DFT results

1. dissociation of adsorbed N2O into adsorbed NO and N on Rh(111) with 1.9 preadsorbed Cp ligands per nm², A = 1.57 nm²: r2SCAN+rVV10//rev-vdW-DF2 (remark: the same calculation in rev-vdW-DF2 missed its lab check on clean surfaces' barriers; the slab's lower magnetic state isn't used; the clean surface's cell may differ in width) difference in gas-referenced transition-state energy between the covered and clean surfaces (covered − clean) 0.12 eV
2. CH3CH2I(ads) → CH3CHI(ads) + H(ads) on chd-precovered (1.9 nm⁻²) Ru(0001), 1.59 nm² cell, chd: 1,3-cyclohexadiene: optB88-vdW//rev-vdW-DF2 (remark: the same calculation in rev-vdW-DF2 missed its lab check on clean surfaces' barriers; only an estimate, as no saddle converged; the clean surface's cell may differ in width; the clean surface's value is doubtful; further bonds break past the saddle; the top lies below the separated reactants or products) difference in gas-referenced transition-state energy between the covered and clean surfaces (covered − clean) 0.53 eV